First-principles data

DFT (r2SCAN) predicts that Cd2TiSnO6 (space group R3, No. 146) (-1.6% (0001) biaxial strain) (remark: doubtful) has a strain energy Es of 6.716 meV atom⁻¹. CHGNet 0.3.0 (machine-learned potential) gives NiAs-type niobium monosulfide (space group P6_3/mmc, No. 194) (+1% (0001) biaxial strain) a strain energy Es of 1.701 meV atom⁻¹ and an average in-plane normal stress (+ tensile, − compressive) of 1.386 GPa. MACE-MPA-0 (machine-learned potential) gives CoCu (space group R-3m) (-0.75% uniaxial strain along [11-20]) a strain energy Es of 0.465 meV atom⁻¹ and a uniaxial normal stress (compression negative) of -1.763 GPa. DFT (PBE) gives matlockite PbFCl (uniaxially strained by -3% along [001]) a strain energy Es of 1.899 meV atom⁻¹ and a uniaxial normal stress (compression negative) of -0.997 GPa. PET-OMat-S (machine-learned potential) gives ordered CsBa1.5Sr1.5 (space group R3m, No. 160) (uniaxially strained by -1% along [0001]) a strain energy Es of 0.364 meV atom⁻¹ and a uniaxial normal stress (compression negative) of -0.174 GPa. GFN1-xTB (tight binding) predicts that a sheet of WMoS4 (+1% biaxial strain in its plane) has a strain energy Es of 2.280 meV atom⁻¹ and a mean in-plane stress (σxx + σyy)/2 (negative in compression) of 1.181 N/m. PET-OMAD-S (machine-learned potential) gives Pt3PdGe2Si2 (space group Pm) (+0.8% uniaxial strain along [100]) a strain energy Es of 0.364 meV atom⁻¹ and a uniaxial normal stress (compression negative) of 0.941 GPa. PET-OMAD-S+D3(BJ) (machine-learned potential) predicts that alpha-Si3N4 (space group P31c) (+1.5% biaxial strain in the (0001) plane) has a strain energy Es of 6.756 meV atom⁻¹ and an average in-plane normal stress (+ tensile, − compressive) of 6.838 GPa. vdW-DF-cx predicts that AuAgHg2 (space group Pmm2, No. 25) (-1.5% (001) biaxial strain) (remark: doubtful: it includes the strain energy of another functional's geometry) has a strain energy Es of 4.529 meV atom⁻¹. DFT (PBEsol) gives ordered Ga0.5Al0.5P (space group P-4m2, No. 115) (uniaxially strained by +1.5% along [100]) a strain energy Es of 1.691 meV atom⁻¹ and a uniaxial normal stress (compression negative) of 1.863 GPa. MACE-MPA-0 (machine-learned potential) gives Ga5AlN5P (space group P3m1, No. 156) (+2.25% shear, axes [1-100] and [11-20]) a strain energy Es of 1.503 meV atom⁻¹ and a τ_shear of 1.683 GPa. non-SCC DFTB (tight binding) gives silicon dioxide (SiO2) (space group P1, No. 1) (-2% (001) biaxial strain) a strain energy Es of 2.221 meV atom⁻¹ and an average in-plane normal stress (+ tensile, − compressive) of -1.094 GPa. PET-OMat-S (machine-learned potential) predicts that InGaO3 (space group R-3, No. 148) ([1-100] axis strained by +1%, remaining dimensions unchanged) has a strain energy Es of 1.052 meV atom⁻¹ and a uniaxial normal stress (compression negative) of 2.875 GPa. SevenNet-l3i5 (machine-learned potential) gives InGaAl2N4 (space group Cm) (-1.2% uniaxial strain along [010]) a strain energy Es of 1.310 meV atom⁻¹ and a uniaxial normal stress (compression negative) of -2.892 GPa. GFN1-xTB (tight binding) gives ordered Ga0.75Al0.25P (space group Amm2, No. 38) ((001)-plane biaxial strain: +2%, cell clamped out of plane) a strain energy Es of 8.215 meV atom⁻¹ and an average in-plane normal stress (+ tensile, − compressive) of 2.839 GPa. DFT (PBE) gives Ba3Ti2SnO9 (space group Cmmm) (-2% biaxial strain in the (001) plane) a strain energy Es of 11.13 meV atom⁻¹ and an average in-plane normal stress (+ tensile, − compressive) of -6.614 GPa. PBE+D3(BJ) predicts that PbSi4C7 (space group P-6, No. 174) (uniaxially strained by -0.75% along [1-100]) has a strain energy Es of 1.133 meV atom⁻¹ and a uniaxial normal stress (compression negative) of -3.533 GPa. DFT (PBEsol) gives SrPbZr2O6 (space group I-42m, No. 121) (uniaxially strained by +1% along [100]) a strain energy Es of 0.720 meV atom⁻¹ and a uniaxial normal stress (compression negative) of 1.861 GPa. SevenNet-l3i5 (machine-learned potential) predicts that cubic antiperovskite Cu3PdN (+3% (110) biaxial strain) has a strain energy Es of 12.84 meV atom⁻¹ and an average in-plane normal stress (+ tensile, − compressive) of 5.928 GPa. optB88-vdW gives magnesium metastannate (MgSnO3) (space group R3m, No. 160) (+2% (0001) biaxial strain) a strain energy Es of 11.23 meV atom⁻¹ and an average in-plane normal stress (+ tensile, − compressive) of 5.939 GPa. CHGNet 0.3.0 (machine-learned potential) predicts that Li2ZnCdP2 (space group P-4m2) (-1% uniaxial strain along [100]) has a strain energy Es of 0.148 meV atom⁻¹ and a uniaxial normal stress (compression negative) of -0.274 GPa. SevenNet-0 (machine-learned potential) gives Mn6RuPdN2 (space group P4/mmm, No. 123) (+1.5% (001) biaxial strain) a strain energy Es of 1.520 meV atom⁻¹ and an average in-plane normal stress (+ tensile, − compressive) of 1.280 GPa. DFT (PBEsol) predicts that In6GaTe6Se (space group R3m) (+2% biaxial strain in the (0001) plane) (remark: doubtful) has a strain energy Es of 4.300 meV atom⁻¹. PW91 predicts that a nanosheet of indium monotelluride (InTe) (-1% equibiaxial in-plane strain) has a strain energy Es of 1.949 meV atom⁻¹ and a mean in-plane stress (σxx + σyy)/2 (negative in compression) of -0.559 N/m.